monoclinic SiSeS (space group #14), B interstitial by the study of a defect (r2SCAN+rVV10, against HSE06's band edges) -> defect formation energy (DFE) with E_F at the center of the band gap, under defect-favoring growth conditions 2.27 eV, interstitial E_f at E_F = E_g/2 (elemental chemical potential) 2.09 eV
polar orthorhombic zirconium oxide, Zn interstitial by the study of a defect (r2SCAN, against HSE06's band edges) -> defect formation energy (DFE) with E_F at the center of the band gap, under defect-favoring growth conditions 2.66 eV, interstitial E_f at E_F = E_g/2 (elemental chemical potential) 2.66 eV
monoclinic HgCu2SiTe3S (space group #8), O interstitial by the study of a defect (r2SCAN+rVV10, against HSE06's band edges) -> defect formation energy (DFE) with E_F at the center of the band gap, under defect-favoring growth conditions 2.41 eV, interstitial E_f at E_F = E_g/2 (elemental chemical potential) -2.04 eV
Li3PaS4 (space group P2/c), Mo on Pa's site by the study of a defect (r2SCAN, against HSE06's band edges) -> defect formation energy (DFE) with E_F at the center of the band gap, under defect-favoring growth conditions 1.30 eV
monoclinic ordered AgInTe1.5Se0.5 (space group #5), Mg interstitial by the study of a defect (r2SCAN+rVV10, against HSE06's band edges) -> defect formation energy (DFE) with E_F at the center of the band gap, under defect-favoring growth conditions 2.05 eV, interstitial E_f at E_F = E_g/2 (elemental chemical potential) -0.36 eV
LTA-type zeolite silicon dioxide, B substituting for Si by the study of a defect (r2SCAN, against HSE06's band edges, with one trapped carrier's self-interaction removed) -> defect formation energy (DFE) with E_F at the center of the band gap, under defect-favoring growth conditions 1.19 eV, defect formation energy at mid-gap on the lowest-energy site under the most favorable growth conditions 1.19 eV
Mg5ZnN4 (space group Pmmn), interstitial Zn by the study of a defect (r2SCAN, against HSE06's band edges) -> defect formation energy (DFE) with E_F at the center of the band gap, under defect-favoring growth conditions 0.15 eV, interstitial E_f at E_F = E_g/2 (elemental chemical potential) 0.15 eV
α-germanium monosulfide, P substituting for S by the study of a defect (r2SCAN+rVV10, against HSE06's band edges) -> defect formation energy (DFE) with E_F at the center of the band gap, under defect-favoring growth conditions 0.52 eV
Sn3GeO5 (space group P21), Bi on Ge's site by the study of a defect (r2SCAN, against HSE06's band edges, with one trapped carrier's self-interaction removed) -> defect formation energy (DFE) with E_F at the center of the band gap, under defect-favoring growth conditions 1.34 eV
trigonal ordered Mg0.125Zn0.875O (space group #156), Cu substituting for Mg by the study of a defect (r2SCAN, against HSE06's band edges) -> defect formation energy (DFE) with E_F at the center of the band gap, under defect-favoring growth conditions 0.78 eV
wurtzite zinc(II) selenide, N substituting for Se by the study of a defect (r2SCAN, against HSE06's band edges) -> defect formation energy (DFE) with E_F at the center of the band gap, under defect-favoring growth conditions 1.63 eV
Sr3CaO4 (space group Pm-3m), interstitial Li by the study of a defect (r2SCAN, against HSE06's band edges) -> defect formation energy (DFE) with E_F at the center of the band gap, under defect-favoring growth conditions 0.21 eV, interstitial E_f at E_F = E_g/2 (elemental chemical potential) 0.21 eV
trigonal calcium magnesium oxide (Ca2MgO3) (space group #164), Ag substituting for Mg by the study of a defect (r2SCAN, against HSE06's band edges) -> defect formation energy (DFE) with E_F at the center of the band gap, under defect-favoring growth conditions 0.31 eV, defect formation energy at mid-gap on the lowest-energy site under the most favorable growth conditions 0.31 eV
monoclinic dibismuth trimolybdenum dodecaoxide (space group #14), Ga substituting for Bi by the study of a defect (r2SCAN, against HSE06's band edges) -> defect formation energy (DFE) with E_F at the center of the band gap, under defect-favoring growth conditions 1.44 eV
Sr2AuP (space group P21/m), Mo on P's site by the study of a defect (r2SCAN+rVV10, against HSE06's band edges) -> defect formation energy (DFE) with E_F at the center of the band gap, under defect-favoring growth conditions 4.03 eV
monoclinic ordered Sn0.5Ge0.5Te (space group #6), Tl substituting for Ge by the study of a defect (r2SCAN+rVV10, against HSE06's band edges) -> defect formation energy (DFE) with E_F at the center of the band gap, under defect-favoring growth conditions -0.56 eV, defect formation energy at mid-gap on the lowest-energy site under the most favorable growth conditions -0.56 eV
orthorhombic bismuth tantalate, Mo substituting for Ta by the study of a defect (r2SCAN, against HSE06's band edges) -> defect formation energy (DFE) with E_F at the center of the band gap, under defect-favoring growth conditions -0.34 eV
monoclinic SnHgCu2Se2S2 (space group #5), H interstitial by the study of a defect (r2SCAN, against HSE06's band edges) -> defect formation energy (DFE) with E_F at the center of the band gap, under defect-favoring growth conditions 1.11 eV
cubic Sn2Ag3Ge3P6 (space group #217), Ni interstitial by the study of a defect (r2SCAN, against HSE06's band edges) -> defect formation energy (DFE) with E_F at the center of the band gap, under defect-favoring growth conditions 1.13 eV, interstitial E_f at E_F = E_g/2 (elemental chemical potential) 0.19 eV
Y3Ga5O12 garnet, Ag interstitial by the study of a defect (r2SCAN, against HSE06's band edges) -> defect formation energy (DFE) with E_F at the center of the band gap, under defect-favoring growth conditions 4.95 eV, interstitial E_f at E_F = E_g/2 (elemental chemical potential) 4.95 eV
orthorhombic bismuth triselenide, P substituting for Se by the study of a defect (r2SCAN+rVV10, against HSE06's band edges) -> defect formation energy (DFE) with E_F at the center of the band gap, under defect-favoring growth conditions 0.89 eV, defect formation energy at mid-gap on the lowest-energy site under the most favorable growth conditions 0.89 eV
MgGeP2 (space group I-42d), Rh on Ge's site by the study of a defect (r2SCAN, against HSE06's band edges) -> defect formation energy (DFE) with E_F at the center of the band gap, under defect-favoring growth conditions 3.11 eV
Ca4GeN4 (space group P21/c), interstitial Ni by the study of a defect (r2SCAN, against HSE06's band edges) -> defect formation energy (DFE) with E_F at the center of the band gap, under defect-favoring growth conditions 1.80 eV, interstitial E_f at E_F = E_g/2 (elemental chemical potential) 1.55 eV
tetragonal ordered Cd0.5Zn0.5GeP2 (space group #82), Cl interstitial by the study of a defect (r2SCAN, against HSE06's band edges) -> defect formation energy (DFE) with E_F at the center of the band gap, under defect-favoring growth conditions 3.39 eV, interstitial E_f at E_F = E_g/2 (elemental chemical potential) 1.62 eV